Task: estimate the GGA-PBEsol result for YAg₂ScH₈ (I4̄).
Answer: formation energy per atom -0.27 eV per atom

Task: estimate the GGA-PBEsol result for Ga₂GeSiO₇ (Cm).
Answer: ρ_calc 4.895 g/cc, mean distance to the closest neighbouring atom 1.733 Å, length of lattice vector a 6.162 Å, cell parameter along the b axis 8.246 Å, lattice constant c 4.842 Å and ∠(a, c) of the conventional cell 103.8 degrees

Q: What does GGA-PBE give for GdAlO₃ (C2/m)?
A: The ⟨d⟩ from the Al site to its 4 NNs is 1.900 Å.

Task: estimate the GGA-PBEsol result for ScF₃ (R3̄c).
Answer: ρ_calc 2.605 g/cc, mean distance to the closest neighbouring atom 2.013 Å, length of lattice vector a 5.681 Å, lattice constant c 13.95 Å and ⟨d⟩ from the Sc site to its 6 NNs 2.013 Å
As measured, it has a density of 2.62 g/cm³.

Task: estimate the PET-OMAD-S (machine-learned potential) result for TaNb4N5 (R-3m).
Answer: lowest optical phonon frequency at Γ (imaginary shown as negative) 83.07 1/cm

Task: estimate the PET-OMat-S (machine-learned potential) result for NbMoO₅ (Amm2) (+2% equibiaxial strain in (010), other strain components zero).
Answer: energy relative to the unstrained structure 14.37 meV per atom and mean in-plane normal stress in the tension-positive convention 7.799 GPa

Task: estimate the GGA-PBE result for HfCo3B4 (P63/m).
Answer: atomic volume 9.1 Å³ per atom

Q: What does GGA-PBE give for Pb₄S₃Se (Pmmm)?
A: The atomic volume is 27.7 Å³ per atom.

Q: What does GGA-PBEsol give for Cr₂SbTe (P6̄m2) ((0001)-plane biaxial strain: -2.4%)?
A: The atomic volume is 19.7 Å³ per atom.

Q: What does PET-MAD-S 1.6 (machine-learned potential) give for TiMoCN (P3m1)?
A: The polycrystalline shear modulus in the Voigt-Reuss-Hill approximation is 150.9 GPa, the VRH Young's modulus is 380.9 GPa, the C11 is 490.7 GPa, the C12 is 178.7 GPa, the C13 is 134.2 GPa and the C33 is 529.1 GPa.

Q: What does PW91 give for BaCaTi₂O₆ (P4mm)?
A: The conduction-band effective mass is 0.64 m₀.

Q: What does GGA-PBEsol give for Li4Na2HgPb (P4/mmm) (+0.8% biaxial strain in the (001) plane)?
A: The theoretical band-gap energy is 0.00 eV.

Q: What does DFT-LDA give for InGaSb₂ (P3m1)?
A: The atomic volume is 30.7 Å³ per atom.

Q: What does PET-MAD-S 1.6 (machine-learned potential) give for GaAlP₂ (P3m1) (remark: without LO-TO splitting)?
A: The maximum zone-center phonon frequency (no LO-TO splitting) is 450 1/cm.

Task: estimate the GGA-PBE result for Ti₃NbCo₁₂ (Cmmm).
Answer: theoretical band-gap energy 0.00 eV

Task: estimate the PET-OMat-S (machine-learned potential) result for MoGeSi (P2₁/m) (under uniaxial strain of +1% in the [100] direction).
Answer: energy relative to the unstrained structure 0.979 meV per atom and uniaxial stress (tension positive) 2.053 GPa

Task: estimate the GGA-PBE result for YAl₂N₃ (P3m1).
Answer: atomic volume 13.1 Å³ per atom

Q: What does GGA-PBE give for BiRuO₃ (R3m)?
A: The atomic volume is 13.5 Å³ per atom.

Q: What does PBEsol+D3(BJ) give for hexagonal CdSe (under uniaxial strain of +3% in the [0001] direction)?
A: The theoretical band-gap energy is 0.48 eV.
Measurements on unstrained CdSe (P63mc) find a band gap of 1.74 eV (300 K).

Q: What does HSE03 give for an isolated sheet of Bi₂InSbTe₆ (+1.5% equibiaxial in-plane strain)?
A: The theoretical band-gap energy is 0.71 eV.

Q: What does GGA-PBEsol give for MgS (P6₃mc) ((0001)-plane biaxial strain: -2%)?
A: The conduction-band effective mass is 0.26 m₀.

Task: estimate the PBE+D2 result for SrTiN₂ (P4/nmm).
Answer: formation energy per atom -1.57 eV per atom

Task: estimate the GGA-PBE result for YTlSSe (R3m).
Answer: conduction-band effective mass 1.40 m₀

Q: What does TPSS give for Li₈PbO₆ (R3̄) (remark: doubtful: it includes the strain energy of another functional's geometry)?
A: The formation energy per atom is -1.75 eV per atom.